{"compound": "ordered MgSe0.5S0.5", "space_group": "P-4m2", "method": "DD-RSH-CAM", "calculated E_g (DD-RSH-CAM) [eV]": 4.79}